First-principles data

DFT-r2SCAN predicts that the barium bismuth arsenide Ba3BiAs4 [Immm] (remark: doubtful) has a density of states within about 0.2 eV of the Fermi level of 0.325 states/eV per atom.
DFT-r2SCAN predicts that In2Al3N3P2 [R3m] ([0001] axis strained uniaxially by +1.5%) has a density of states within about 0.2 eV of the Fermi level of 0.072 states/eV per atom, an energy relative to the unstrained cell of 2.532 meV/atom and a uniaxial stress, positive in tension of 3.482 GPa.
r2SCAN-L gives V3CP [Cmcm] a density of states within about 0.2 eV of the Fermi level of 0.741 states/eV per atom.
DFT-PBEsol predicts that the Nb-Cu-Al compound NbCu2Al [P4/mmm] has a density of states within about 0.2 eV of the Fermi level of 0.627 states/eV per atom, a mean Fermi velocity of 4.908 10⁵ m/s, a shear modulus (Hill average) of 62.54 GPa, a Young's modulus (Hill average) of 166.1 GPa, an elastic constant C11 of 197.7 GPa and an elastic constant C12 of 148.8 GPa.
OFR2 predicts that the Cu-Sn compound Cu5Sn [C2/m] has a density of states within about 0.2 eV of the Fermi level of 0.270 states/eV per atom.
LDA+SOC gives In2Se3 (indium(III) selenide) [R-3m] (in the unit cell of In2S3) a density of states within about 0.2 eV of the Fermi level of 0.172 states/eV per atom.
DFT (LDA) gives the Li-Sn compound Li8Sn [I4/mmm] a density of states within about 0.2 eV of the Fermi level of 0.365 states/eV per atom.
DFT (LDA) gives the platinum palladium silicide PtPdSi2 [P21/m] a density of states within about 0.2 eV of the Fermi level of 0.245 states/eV per atom.
DFT-PBEsol predicts that Rh8Au [I4/mmm] (-2% biaxial strain in the (001) plane) has a density of states within about 0.2 eV of the Fermi level of 1.528 states/eV per atom, an energy relative to the unstrained cell of 15.30 meV/atom and a mean in-plane stress, positive in tension of -9.162 GPa.
DFT-PBEsol predicts that ordered Ta0.5Nb0.5CoSi2 [P-4m2] has a density of states within about 0.2 eV of the Fermi level of 0.800 states/eV per atom.
DFT-r2SCAN predicts that Ba2TiTaO6 [Fm-3m] (at 3 GPa) has a density of states within about 0.2 eV of the Fermi level of 0.218 states/eV per atom.
rSCAN predicts that Y3GeC [Pm-3m] (on the lattice of Y3SnC) has a density of states within about 0.2 eV of the Fermi level of 0.450 states/eV per atom.
DFT-PBEsol gives SrRhIrGe2 [I-4m2] (+1.5% biaxial strain in the (110) plane) a density of states within about 0.2 eV of the Fermi level of 0.283 states/eV per atom, an energy relative to the unstrained cell of 5.191 meV/atom and a mean in-plane stress, positive in tension of 3.003 GPa.
DFT-r2SCAN predicts that Hf6SnSi [Pm-3] (on the lattice of Hf6WSi) has a density of states within about 0.2 eV of the Fermi level of 1.083 states/eV per atom, a shear modulus (Hill average) of 55.87 GPa, a Young's modulus (Hill average) of 147.2 GPa, an elastic constant C11 of 261.9 GPa, an elastic constant C12 of 70.41 GPa and an elastic constant C44 of 38.35 GPa.
r2SCAN+D3(BJ) predicts that ordered W0.6Mo0.4Ru [P4/mmm] has a density of states within about 0.2 eV of the Fermi level of 0.942 states/eV per atom.
DFT-r2SCAN predicts that Pd3Al [Pm-3m] has a density of states within about 0.2 eV of the Fermi level of 0.754 states/eV per atom and a mean Fermi velocity of 3.669 10⁵ m/s.
DFT-PBEsol gives HfVSeTe3 [Pm] (in the unit cell of HfNbSeTe3) a density of states within about 0.2 eV of the Fermi level of 0.516 states/eV per atom, a spin polarisation near the Fermi level of 64.52 % and a largest spin moment on one atom of 1.897 μB.
DFT-HSE06 predicts that V4C3 [R-3m] has a density of states within about 0.2 eV of the Fermi level of 0.328 states/eV per atom.
DFT-PBEsol predicts that the lithium actinium osmium selenide LiAc2OsSe6 [Fm-3m] has a density of states within about 0.2 eV of the Fermi level of 0.942 states/eV per atom.
r2SCAN-L predicts that Ru3Ge4 [R-3m] (remark: doubtful: the average over energy may be far from the value at the Fermi level itself, and can even change the other way) has a density of states within about 0.2 eV of the Fermi level of 0.524 states/eV per atom.
DFT-HSE06 gives the Pu-Mg compound PuMg2 [Fd-3m] a density of states within about 0.2 eV of the Fermi level of 0.988 states/eV per atom, a spin polarisation near the Fermi level of 31.48 % and a largest spin moment on one atom of 5.669 μB.
DFT (LDA) gives FeSi-type chromium monogermanide ([111] axis strained uniaxially by +0.75%) a density of states within about 0.2 eV of the Fermi level of 0.938 states/eV per atom, a spin polarisation near the Fermi level of 35.84 % and a largest spin moment on one atom of 0.985 μB.
HSEsol predicts that the Ir-Mo-Al compound IrMo4Al5 [P4/mmm] has a density of states within about 0.2 eV of the Fermi level of 0.455 states/eV per atom.
DFT-HSE06 predicts that NbHf2Se2Te4 [P3m1] has a density of states within about 0.2 eV of the Fermi level of 0.451 states/eV per atom.